DFT results

In₃PdPt₁₂ (#123), neutral palladium antisite on the indium site (site 2 of 2), 32-atom supercell
functional: DFT-r2SCAN
average outward displacement of the defect's nearest neighbors: -0.019 Å
maximum host-atom displacement: 0.052 Å